First-principles data

At the PBEsol level, tetragonal TiNb5Sb2 (space group P-4m2) shows a heat of formation of -0.35 eV/atom.
At the r2SCAN level, Cd2SiTe4 (space group I-42m) (on the lattice of Mg2SiTe4) (remark: without LO-TO splitting) shows a highest Γ-point phonon frequency of 364 cm^-1.
According to r2SCAN, orthorhombic Sr2IrRuFe2Si4 (space group C222) (remark: doubtful) has a heat of formation of -0.54 eV/atom.
At the WC level, AgNaSn2I6 (space group R3) shows a calculated Eg (direct) of 1.768 eV.
At the PBEsol level, triclinic Sr2Al2Si2P3N3 (space group P1) shows a GH of 50.86 GPa, a VRH Young's modulus of 131.5 GPa, an ω_max(Γ) of the simulation cell of 751.5 cm^-1, a ΔH_mix relative to SrAlSiN3 (P21) and SrAlSiP3 (P21) of 67.38 meV/atom, a Poisson's ratio νH in the Hill approximation of 0.293 and an isotropic aggregate VP of 7.074 km/s.
According to WC, tetragonal Cs2ZnCl2Br2 (space group I4/mmm) has a bulk elastic modulus of 17 GPa.
According to PBEsol, orthorhombic Sr2CdO3 (space group Immm) has a calculated Eg (direct) of 2.155 eV.
According to PET-OMat-S (machine-learned potential), orthorhombic InAl2NP2 (space group Imm2) (pressurized to 4 GPa) has a mean atomic volume of 17.9 Å3/atom.
According to PBEsol, orthorhombic BaMg2O3 (space group Immm) has a lowest zone-center optical phonon frequency (negative if imaginary) of 104.9 cm^-1, an isotropic average of the lattice thermal conductivity tensor at 300 K of 9.125 W/mK and an isotopically pure lattice thermal conductivity κ_pure at 300 K, averaged over x, y and z of 9.299 W/mK.
According to PBEsol, WIr2Ga (space group P4/mmm) has a ΘD (elastic) of 367.2 K.
According to HSE06, orthorhombic Sc2CuGa3 (space group Pmm2) has an average DOS within approximately ±0.4 eV of the Fermi level of 0.419 states/eV per atom.
According to optB86b-vdW, trigonal TiNbSe4 (space group P-3m1) has a heat of formation of -1.01 eV/atom.
At the AM05 level, tetragonal Ba2CrTaSO5 (space group I4mm) (remark: not the ground state) shows a total magnetic moment per atom of 0.30 μB/atom.
According to r2SCAN, tetragonal VW3 (space group P4/mmm) has a mass per unit volume of 16.43 g/cm^3, a mean nearest-neighbor separation of 2.704 Å, a lattice constant a of 4.413 Å, a c-axis lattice parameter of 3.127 Å and a shortest interatomic distance involving W of 2.704 Å.
At the PBEsol level, tetragonal Ni2Al3 (space group I4/mmm) shows a mean atomic volume of 12.5 Å3/atom.
At the r2SCAN level, cubic Ba2RhNbO6 (space group Fm-3m) shows a Poisson's ratio νH in the Hill approximation of 0.265, an isotropic aggregate VP of 6.576 km/s, a polycrystalline shear wave velocity of 3.718 km/s and a ΘD (elastic) of 519.7 K.